orthorhombic Sn7Ti3O20 in Cmmm, No. 65 by G0W0 with spin-orbit coupling -> calculated band gap 3.34 eV